With r2SCAN, we obtain for In2AlAs2Sb (space group I-4m2) a calculated band gap E<sub>g</sub> of 0.5 eV.
Calculations on Ba<sub>3</sub>CdO<sub>4</sub> (space group Pm-3m, cubic) with PBEsol yield a polycrystalline shear modulus in the Voigt-Reuss-Hill approximation of 36.76 GPa, a VRH Young's modulus of 96.05 GPa, a maximum phonon frequency at Γ (simulation cell) of 251.7 cm-1, a Poisson's ratio (Hill) of 0.306, a longitudinal sound velocity v<sub>l</sub> (polycrystalline) of 4.525 km/s and an aggregate shear-wave velocity V<sub>S</sub> of 2.391 km/s.
Calculations on B<sub>3</sub>N<sub>2</sub>P (space group I-4m2, tetragonal) with PBE yield a formation energy per atom of -0.5 eV per atom.
Calculations on Sc3InN4 (space group Pm-3m) with PET-OMAD-S (machine-learned potential) yield a polycrystalline shear modulus in the Voigt-Reuss-Hill approximation of 136.8 GPa, a VRH Young's modulus of 333.6 GPa, a maximum phonon frequency at Γ (simulation cell) of 540.4 cm-1, an alloy formation enthalpy from the Fm-3m parent compounds ScN and InN of 66.62 meV atom⁻¹, a Poisson's ratio (Hill) of 0.219 and a longitudinal sound velocity v<sub>l</sub> (polycrystalline) of 8.314 km/s.